Simulation summary

isotropic Eliashberg theory in r²SCAN run on MoZrGe in Cmce finished: Tc (isotropic Migdal–Eliashberg) = 5.6 K
Eliashberg theory (on r²SCAN's linear response, with PBEsol's spin-orbit correction) run on Ge5Te6 in R-3m finished: intrinsic coherence length ξ0 (r²SCAN, SOC-corrected where applicable) = 57 nm, λ⟨ω²⟩ (r2SCAN, with any SOC correction) = 92 meV², Allen–Dynes logarithmic average frequency = 7.4 meV
rev-vdW-DF2 run on ZrMo8O26 in P-1 finished: density = 4.23 g/cm^3, signed distance to the hull of all other phases (positive above) = 41 meV per atom
DFT (r2SCAN) run on Sn2Mn3Li3 in P4mm finished: modulus of elasticity in shear = 27 GPa, Young's modulus (Y) = 67 GPa
r²SCAN+rVV10 run on Sb4O4BrF3 in P2_1/m finished: volume = 18.4 A^3/atom
DFT (r2SCAN) run on barium manganese arsenide (BaMn2As2) in I4/mmm finished: net spin moment = 0.00 μ_B/atom
r²SCAN+rVV10 run on VMg3Se4 in Pm-3m finished: incompressibility = 71 GPa
r²SCAN+rVV10 run on Sb5Se5S2 in C2/m finished: plasma frequency for light polarized along a = 2.51 eV, Drude plasma frequency for E ∥ b = 4.19 eV, ħω_p,c = 0.85 eV, largest plasma energy ħω_p along any direction = 4.19 eV